Calculated properties

When B5N2P3 (Imm2) (+3% biaxial strain in the (010) plane, other dimensions held) is calculated with GFN1-xTB (tight binding), the energy difference ΔE with respect to the unstrained lattice is 26.82 meV/atom and the mean biaxial stress (tension positive) is 14.19 GPa.